When AlInAs2 (space group P3m1, trigonal) ((11-20) plane strained biaxially by -3%) is calculated with evGW0@r²SCAN, the calculated band gap is 1.41 eV.

When Li2NaCs2Br5 (space group P1, triclinic) (under uniaxial strain of +3% in the [100] direction) is calculated with PBEsol, the harmonic average of the effective mass of holes over crystal directions is 1.722 mₑ, the strain energy per atom is 0.402 meV atom⁻¹ and the uniaxial normal stress (compression negative) is 0.200 GPa.